Relaxed structures from a DFT study of interstitial Mg in GaAlSb2 (P-4m2)

They can include metastable forms and reference structures, such as a clean host or a free molecule. Learned potentials proposed many of the starting structures, and made any amorphous part.

A periodic cell (Al12Ga12MgSb24, charge +2), relaxed in r2SCAN+rVV10 with forces of up to 0.21 eV/Å left:
49
Lattice="-4.3383 -8.6766 -6.1288 4.3383 -8.6766 6.1288 -8.6766 4.3383 6.1288" pbc="T T T"
Al -2.241 -10.858 -3.064
Al -6.564 -6.537 -3.08
Al -2.243 -6.531 -3.057
Sb -2.211 -13.026 -1.545
Sb -6.538 -8.699 -1.541
Sb -2.214 -8.697 -1.537
Sb -2.203 -4.358 -1.548
Sb -6.53 -4.348 -1.543
Ga -0.054 -13.072 -0.024
Ga -0.035 -8.653 -0.048
Ga -4.378 -8.65 -0.013
Ga -0.054 -4.364 -0.004
Ga -4.347 -4.32 -0.004
Ga -8.712 -4.46 0.102
Sb 0.067 -10.859 1.41
Sb -0.053 -15.197 1.524
Sb -4.37 -10.857 1.501
Sb -4.378 -6.497 1.49
Sb -0.056 -6.527 1.507
Sb -4.353 -2.177 1.513
Sb -0.034 -2.189 1.49
Sb -8.724 -6.615 1.557
Sb -8.712 -2.193 1.56
Al -6.695 -10.869 2.908
Al -2.053 -10.851 2.944
Al -6.517 -6.526 3.042
Al -2.223 -6.511 3.035
Al -2.183 -2.184 3.049
Al 2.144 -10.867 3.067
Al 2.091 -6.517 3.063
Al -6.5 -2.176 3.054
Sb -6.56 -13.021 4.585
Mg -4.369 -10.936 4.556
Sb -6.551 -8.727 4.565
Sb -2.187 -8.7 4.579
Sb 2.14 -8.691 4.572
Sb -6.555 -4.36 4.557
Sb -2.184 -4.352 4.582
Sb -6.577 -0.014 4.579
Ga -4.378 -4.365 6.049
Ga -0.007 -8.716 6.12
Ga 4.271 -8.677 6.144
Ga -0.03 -4.382 6.125
Ga -4.39 -0.023 6.056
Ga -4.37 -8.62 6.195
Sb -4.491 -2.195 7.547
Sb -0.031 -6.542 7.623
Sb -4.365 -6.462 7.655
Al -2.173 -6.532 9.175

A periodic cell (Al12Ga12MgSb24, charge +2), relaxed in HSE06:
49
Lattice="-4.3383 -8.6766 -6.1288 4.3383 -8.6766 6.1288 -8.6766 4.3383 6.1288" pbc="T T T"
Al -6.513 -6.562 -3.075
Al -2.156 -10.995 -2.962
Al -2.152 -6.409 -2.972
Sb -6.394 -4.346 -1.621
Sb -2.171 -13.134 -1.461
Sb -6.527 -8.687 -1.519
Sb -2.165 -8.7 -1.542
Sb -2.154 -4.269 -1.471
Ga -8.542 -4.365 -0.137
Ga -4.363 -8.699 -0.008
Ga -4.33 -4.36 0.043
Sb 0.02 -15.205 1.524
Sb -4.333 -10.864 1.508
Sb 0 -10.86 1.508
Sb -8.683 -6.544 1.505
Sb -4.335 -6.543 1.519
Sb -0.024 -6.539 1.518
Mg -10.824 -4.369 1.46
Sb -8.673 -2.194 1.498
Sb -4.339 -2.181 1.527
Sb 0.009 -2.188 1.541
Al -6.507 -10.841 3.031
Al -2.169 -10.819 3.032
Al -6.503 -6.514 3.051
Al -2.179 -6.525 3.068
Al -6.503 -2.223 3.068
Al -2.185 -2.164 3.084
Sb -6.508 -13.042 4.536
Sb 2.071 -8.696 4.533
Sb -6.515 -8.69 4.559
Sb -2.184 -8.692 4.594
Sb -6.493 -4.374 4.59
Sb -2.163 -4.351 4.572
Sb -6.515 -0.043 4.572
Ga 4.213 -8.701 6.02
Ga -8.634 -8.683 6.123
Ga -4.364 -8.682 6.092
Ga -0.042 -8.694 6.146
Ga -8.644 -4.357 6.11
Ga -4.322 -4.366 6.107
Ga -0.038 -4.357 6.139
Ga -4.371 -0.056 6.111
Ga -8.633 -0.034 6.14
Sb -4.324 -6.53 7.63
Sb 0.005 -6.523 7.649
Sb -4.337 -2.209 7.64
Al -6.495 -6.526 9.143
Al -6.512 -2.189 9.145
Al -2.166 -6.571 9.171

A periodic cell (Al12Ga12MgSb24, charge +1, net moment 1 μB), relaxed in HSE06:
49
Lattice="-4.3383 -8.6766 -6.1288 4.3383 -8.6766 6.1288 -8.6766 4.3383 6.1288" pbc="T T T"
Al -6.486 -6.557 -3.082
Al -2.164 -10.97 -2.955
Al -2.168 -6.395 -2.959
Sb -6.335 -4.33 -1.663
Sb -2.21 -13.126 -1.454
Sb -6.506 -8.676 -1.507
Sb -2.172 -8.681 -1.535
Sb -2.157 -4.239 -1.458
Ga -8.471 -4.344 -0.126
Ga -4.34 -8.687 0.023
Ga -4.321 -4.331 0.055
Sb 0.029 -15.201 1.516
Sb -4.346 -10.857 1.539
Sb 0.001 -10.834 1.479
Sb -8.69 -6.51 1.531
Sb -4.342 -6.516 1.535
Sb -0.036 -6.502 1.516
Mg -10.799 -4.346 1.454
Sb -8.686 -2.174 1.533
Sb -4.338 -2.158 1.548
Sb 0.012 -2.16 1.543
Al -2.148 -10.797 3.02
Al 2.141 -6.513 3.027
Al -6.512 -10.829 3.068
Al -6.508 -6.493 3.069
Al -2.182 -6.507 3.081
Al -6.504 -2.178 3.078
Al -2.171 -2.153 3.091
Sb 2.045 -8.685 4.518
Sb -6.487 -13.02 4.58
Sb -6.52 -8.666 4.587
Sb -2.187 -8.678 4.601
Sb -6.492 -4.338 4.59
Sb -2.17 -4.335 4.597
Sb -6.509 -0.013 4.601
Ga 4.208 -8.681 6.008
Ga -8.67 -8.679 6.123
Ga -4.359 -8.672 6.126
Ga -8.651 -4.321 6.106
Ga -4.333 -4.338 6.131
Ga -4.348 -0.02 6.136
Ga -0.041 -8.678 6.152
Ga -0.051 -4.358 6.179
Ga -8.641 0.007 6.154
Sb -4.333 -6.507 7.652
Sb -0.004 -6.522 7.683
Sb -4.341 -2.183 7.666
Al -6.522 -6.512 9.15
Al -2.174 -6.536 9.202

A periodic cell (Al12Ga12MgSb24), relaxed in HSE06:
49
Lattice="-4.3383 -8.6766 -6.1288 4.3383 -8.6766 6.1288 -8.6766 4.3383 6.1288" pbc="T T T"
Al -2.212 -10.827 -3.098
Al -2.197 -6.492 -3.101
Al -6.561 -6.416 -3.034
Sb -2.245 -13.001 -1.578
Sb -6.575 -8.685 -1.571
Sb -2.216 -8.66 -1.577
Sb -2.209 -4.326 -1.572
Sb -6.531 -4.252 -1.54
Ga -0.083 -12.978 -0.05
Ga -4.39 -8.672 -0.068
Ga -0.038 -4.355 -0.05
Ga -0.06 -8.675 -0.023
Ga -8.681 -4.317 -0.016
Ga -4.367 -4.336 -0.042
Sb -4.417 -10.856 1.401
Sb -4.44 -6.502 1.428
Ga -2.297 -0.001 1.377
Sb -0.041 -15.142 1.489
Sb -0.053 -10.835 1.503
Sb -8.73 -6.499 1.48
Sb -0.06 -6.506 1.497
Sb -4.371 -2.256 1.545
Sb -0.034 -2.171 1.47
Sb -8.711 -2.15 1.487
Al -2.282 -10.851 2.952
Al -6.548 -10.824 2.984
Al -6.57 -6.508 3.024
Al -2.289 -6.515 2.958
Al 2.133 -6.483 3.013
Al -6.543 -2.19 3.046
Al -2.211 -2.27 3.092
Sb -2.422 -8.687 4.392
Sb -6.426 -13 4.493
Sb -6.609 -8.682 4.547
Sb 2.234 -8.655 4.505
Sb -6.581 -4.353 4.572
Sb -2.244 -4.433 4.586
Sb -6.544 -0.006 4.556
Mg -0.236 -8.708 5.929
Ga -8.552 -12.982 6.006
Ga -4.443 -8.685 6.056
Ga -4.418 -4.361 6.104
Ga -0.074 -4.359 6.074
Ga -4.391 0 6.105
Sb -4.376 -6.54 7.604
Sb -0.029 -6.46 7.645
Sb -4.393 -2.174 7.599
Al -6.526 -6.504 9.147
Al -2.199 -6.52 9.147

A periodic cell (Al12Ga12MgSb24, charge +2), relaxed in DD-RSH-CAM:
49
Lattice="-4.3383 -8.6766 -6.1288 4.3383 -8.6766 6.1288 -8.6766 4.3383 6.1288" pbc="T T T"
Al -6.512 -6.567 -3.079
Al -2.158 -10.994 -2.964
Al -2.154 -6.411 -2.968
Sb -6.398 -4.356 -1.625
Sb -2.174 -13.128 -1.472
Sb -6.522 -8.691 -1.526
Sb -2.165 -8.703 -1.545
Sb -2.156 -4.271 -1.48
Ga -8.537 -4.367 -0.129
Ga -4.364 -8.699 -0.007
Ga -4.33 -4.359 0.041
Sb 0.024 -15.209 1.528
Sb -4.332 -10.865 1.514
Sb -0.004 -10.863 1.509
Sb -8.685 -6.542 1.513
Sb -4.336 -6.54 1.52
Sb -0.02 -6.537 1.52
Mg -10.828 -4.367 1.466
Sb -8.68 -2.19 1.507
Sb -4.335 -2.182 1.532
Sb 0.012 -2.185 1.541
Al -6.506 -10.839 3.033
Al -2.168 -10.826 3.034
Al -6.5 -6.512 3.053
Al -2.179 -6.527 3.064
Al -6.5 -2.22 3.064
Al -2.181 -2.167 3.082
Sb -6.506 -13.037 4.545
Sb 2.07 -8.7 4.528
Sb -6.516 -8.69 4.557
Sb -2.182 -8.692 4.586
Sb -6.49 -4.368 4.584
Sb -2.163 -4.354 4.566
Sb -6.517 -0.042 4.567
Ga 4.209 -8.699 6.017
Ga -8.639 -8.686 6.121
Ga -4.361 -8.679 6.092
Ga -0.043 -8.695 6.146
Ga -8.641 -4.356 6.111
Ga -4.32 -4.364 6.109
Ga -0.038 -4.358 6.139
Ga -4.368 -0.052 6.107
Ga -8.636 -0.033 6.137
Sb -4.324 -6.531 7.639
Sb -4.337 -2.205 7.643
Sb 0.002 -6.524 7.654
Al -6.499 -6.527 9.142
Al -6.512 -2.19 9.146
Al -2.166 -6.565 9.177

A periodic cell (Al12Ga12MgSb24, charge +1, net moment 1 μB), relaxed in DD-RSH-CAM:
49
Lattice="-4.3383 -8.6766 -6.1288 4.3383 -8.6766 6.1288 -8.6766 4.3383 6.1288" pbc="T T T"
Al -6.486 -6.557 -3.083
Al -2.164 -10.97 -2.956
Al -2.169 -6.395 -2.959
Sb -6.335 -4.33 -1.672
Sb -2.21 -13.126 -1.463
Sb -6.505 -8.676 -1.516
Sb -2.172 -8.681 -1.543
Sb -2.156 -4.239 -1.466
Ga -8.471 -4.344 -0.126
Ga -4.34 -8.687 0.023
Ga -4.321 -4.332 0.055
Sb 0.029 -15.202 1.525
Sb -4.346 -10.857 1.547
Sb 0.001 -10.834 1.488
Sb -8.69 -6.51 1.54
Sb -4.342 -6.516 1.544
Sb -0.036 -6.502 1.525
Mg -10.799 -4.346 1.454
Sb -8.686 -2.174 1.541
Sb -4.338 -2.158 1.557
Sb 0.012 -2.159 1.552
Al -2.148 -10.797 3.02
Al 2.141 -6.513 3.028
Al -6.512 -10.829 3.068
Al -6.508 -6.493 3.069
Al -2.182 -6.507 3.081
Al -6.505 -2.178 3.078
Al -2.171 -2.153 3.091
Sb 2.046 -8.685 4.509
Sb -6.487 -13.02 4.572
Sb -6.52 -8.666 4.579
Sb -2.186 -8.678 4.593
Sb -6.491 -4.337 4.582
Sb -2.17 -4.335 4.588
Sb -6.509 -0.013 4.592
Ga 4.208 -8.681 6.008
Ga -8.67 -8.679 6.123
Ga -4.359 -8.672 6.125
Ga -8.651 -4.321 6.106
Ga -4.333 -4.338 6.132
Ga -4.347 -0.02 6.135
Ga -0.041 -8.678 6.152
Ga -0.051 -4.358 6.178
Ga -8.64 0.007 6.154
Sb -4.333 -6.507 7.661
Sb -0.005 -6.522 7.692
Sb -4.342 -2.183 7.675
Al -6.522 -6.512 9.15
Al -2.175 -6.536 9.202

A periodic cell (Al12Ga12MgSb24), relaxed in DD-RSH-CAM:
49
Lattice="-4.3383 -8.6766 -6.1288 4.3383 -8.6766 6.1288 -8.6766 4.3383 6.1288" pbc="T T T"
Al -2.215 -10.827 -3.099
Al -2.199 -6.492 -3.103
Al -6.563 -6.414 -3.031
Sb -2.245 -13 -1.584
Sb -6.575 -8.686 -1.578
Sb -2.214 -8.66 -1.584
Sb -2.207 -4.326 -1.579
Sb -6.531 -4.247 -1.545
Ga -4.389 -8.671 -0.069
Ga -0.083 -12.978 -0.049
Ga -0.06 -8.675 -0.021
Ga -0.037 -4.355 -0.049
Ga -8.682 -4.317 -0.014
Ga -4.365 -4.329 -0.043
Sb -4.418 -10.859 1.402
Sb -4.443 -6.498 1.432
Ga -2.296 -0.001 1.38
Sb -0.044 -15.143 1.495
Sb -0.051 -10.835 1.511
Sb -8.732 -6.499 1.487
Sb -0.06 -6.506 1.504
Sb -4.371 -2.246 1.549
Sb -0.037 -2.168 1.475
Sb -8.71 -2.149 1.494
Al -2.282 -10.85 2.95
Al -6.547 -10.823 2.982
Al -6.57 -6.508 3.024
Al -2.289 -6.515 2.957
Al 2.131 -6.483 3.014
Al -6.542 -2.188 3.046
Al -2.211 -2.273 3.095
Sb -2.413 -8.687 4.389
Sb -6.422 -13.001 4.481
Sb -6.607 -8.683 4.542
Sb 2.226 -8.654 4.506
Sb -6.582 -4.353 4.565
Sb -2.247 -4.438 4.582
Sb -6.543 -0.006 4.551
Mg -0.236 -8.71 5.928
Ga -8.549 -12.981 6.004
Ga -4.439 -8.685 6.056
Ga -4.421 -4.361 6.105
Ga -0.074 -4.366 6.073
Ga -4.39 -0.001 6.107
Sb -4.376 -6.541 7.612
Sb -0.029 -6.473 7.646
Sb -4.394 -2.175 7.606
Al -6.527 -6.501 9.15
Al -2.198 -6.523 9.145
